With RPBE, we obtain for Rh in Fm-3m, cubic (one-dimensional strain normal to (110), laterally clamped) a true stress at 1.2% tensile strain of 5.08 GPa, a true stress at 3% tensile strain of 11.5 GPa, a true stress at 6% tensile strain of 19.5 GPa and a true stress at 9% tensile strain of 24.6 GPa.